Computed values

Crystal, Symmetry, Case, Method, Remark, Result
"methylated amorphous SiO2 (a model of SiOCH), with 2.8 Si-CH3 and 1.4 OH per nm²", -, "reaction O-H* + Ru(EtCp)2 → O-Ru(EtCp)* + EtCpH (Ru(EtCp)2 = bis(ethylcyclopentadienyl)ruthenium) at a full inhibitor layer of benzoic acid (bound by PhCOOH + OH* → C7H5O2* + H2O; 0.7 per nm²), 1.45 nm² cell", r2SCAN+rVV10, not checked against measurements; one patch of a glass that a learned potential made; the slab may have a lower form, reaction energy from the separated reactants to the adsorbed products 1.00 eV
NiAl (nickel monoaluminide), Pm-3m, "bound F–vacancy pair, with the vacancy on the Ni site,, F next to 2 Al, including the vacancy's formation, F taken from F2 gas, removed Ni referred to the pure element", PBEsol on rescaled r2SCAN geometries, not checked against measurements, dissolution energy neglecting zero-point vibrations -0.72 eV; solution energy E_sol with r²SCAN ZPE -0.71 eV